* Ca3LaPd2 in Pmc21, No. 26: r2SCAN wavelength of the dip in reflectivity 410 nm, reflectivity at the dip 36 %
* BaAu in Pnma, No. 62: r2SCAN Ba 5p orbital occupancy per atom 6.0, EF-referenced center of mass of the occupied Ba 5p partial DOS -14.30 eV, Au 5d orbital occupancy per atom 9.8, EF-referenced center of mass of the occupied Au 5d partial DOS -4.60 eV